First-principles data

Within DFT (LDA), Ba2LaSbO6 (space group C2/m) (remark: doubtful: it includes the strain energy of another functional's geometry) is found to have a formation enthalpy of -2.94 eV atom⁻¹.
Within vdW-DF-cx, CuSnO2 (space group P4mm, tetragonal) (at the lattice parameters of CdSnO2) (remark: doubtful: it relaxed to a cell whose proportions differ from the given one's by over 8%) is found to have a density of states N(E) averaged over approximately E_F ± 0.2 eV of 0.605 states/eV per atom and a Fermi-surface average of v_F of 2.492 10⁵ m/s.
Sn3SeTe2 (space group P-3m1, trigonal) (biaxially strained by -2.25% in the (0001) plane) was studied in DFT-PBEsol, where its E(ε) − E(0) equals 7.046 meV atom⁻¹ and its avg. in-plane stress (+ = tension) equals -1.472 GPa.
Within DFT-PBEsol, SnSi3 (space group Pm, monoclinic) (at the lattice parameters of GeSi3) is found to have a computed VBM–CBM gap of 0.00 eV.
Within HSE06@PBE, AlB3N4 (space group C2/m, monoclinic) (pressurized to 4 GPa) is found to have a computed E_g^dir of 3.529 eV.
Within DFT-PBE, BaSrMn2O6 (space group P-6m2, hexagonal) (nonmagnetic calculation) is found to have a lattice parameter a of 5.617 Å, a c of 4.769 Å, a crystal density of 5.490 g/cc and a mean nearest-neighbour distance of 2.075 Å.
In3BP4 (space group P-43m, cubic) was studied in PET-OMat-S (machine-learned potential), where its VRH shear modulus G equals 39.50 GPa, its E_VRH equals 100.6 GPa, its C11 equals 111.3 GPa, its C12 equals 55.04 GPa, its C44 equals 49.58 GPa and its Poisson's ratio from the Hill-averaged bulk and shear moduli equals 0.273.
Cu2InGaO4 (space group P-3m1, trigonal) (biaxially strained by -2.4% in the (0001) plane) was studied in MACE-MPA-0 (machine-learned potential), where its atomic volume equals 12.5 A^3/atom.
gamma-molybdenum monocarbide (space group P-6m2, hexagonal) was studied in DFT-PBEsol, where its crystal density equals 8.841 g/cc, its mean nearest-neighbour distance equals 2.179 Å, its lattice parameter a equals 2.890 Å, its c equals 2.805 Å and its mean Mo-site bond distance (CN = 6) equals 2.179 Å. In the lab, it shows a density of 8.7 g/cm³ (γ, hexagonal) and a = 2.9, c = 2.81 Å (simple hexagonal).
WSn2 (space group P6_222, hexagonal) was studied in DFT (r2SCAN), where its atomic volume equals 19.5 A^3/atom.
Within PBE+D3(BJ), NbWMo2S8 (space group Imm2, orthorhombic) (biaxially strained by -1.5% in the (010) plane) is found to have an atomic volume of 17.1 A^3/atom.
indium phosphate (space group Cmmm, orthorhombic) was studied in DFT-PBE, where its polycrystalline transverse sound velocity equals 3.999 km/s and its θ_D^el equals 610.7 K.
CuAu-ordered InGaSb2 was studied in WC (remark: doubtful), where its VRH shear modulus G equals 19.99 GPa, its E_VRH equals 52.41 GPa, its C11 equals 70.15 GPa, its C12 equals 33.38 GPa, its C13 equals 34.84 GPa and its C33 equals 69.13 GPa.
Within DFT (r2SCAN), Si2CGe (space group P-4m2, tetragonal) is found to have a formation enthalpy of 0.28 eV atom⁻¹.
MgMo4Al (space group C2/m, monoclinic) was studied in revTPSS, where its density of states N(E) averaged over approximately E_F ± 0.2 eV equals 0.761 states/eV per atom.
Within PBEsol+U, CuCrSnS4 (space group Imma) (+3% shear strain between [100] and [001]) is found to have a largest local magnetic moment (spin contribution) of 3.124 μB.
Within DFT (r2SCAN), YPt2SnP (space group P4/nmm, tetragonal) is found to have an atomic volume of 19.5 A^3/atom.
Al2B4N3As3 (space group Amm2, orthorhombic) was studied in DFT (LDA), where its atomic volume equals 14.2 A^3/atom.
Within DFT-PBEsol, an atomically thin sheet of BiSbTe3 (under an in-plane biaxial strain of -3%) is found to have a lowest zone-center optical phonon frequency (negative if imaginary) of 43.03 cm⁻¹.
CoIrNi2Si8 (space group R-3m, rhombohedral) (uniaxial [0001] strain of +1%) was studied in DFT (r2SCAN), where its density of states N(E) averaged over approximately E_F ± 0.4 eV equals 0.184 states/eV per atom.
Ba2ZrSnO6 (space group P4/mmm, tetragonal) was studied in rigid-ion Morse (force field), where its bulk modulus equals 167 GPa.
BaSrTi2O6 (space group Cm) was studied in DFT-PBEsol, where its formation enthalpy equals -3.24 eV atom⁻¹.
Within WC, Mg2Ni (space group I4/mcm, tetragonal) (pressurized to 20 GPa) (remark: doubtful: it includes the strain energy of another functional's geometry) is found to have a relative enthalpy ΔH vs. the P6222 polymorph of 8.26 meV atom⁻¹.
K4TiSe4 (space group P-43m, cubic) was studied in PET-OMAD-S (machine-learned potential), where its formation enthalpy equals -1.17 eV atom⁻¹.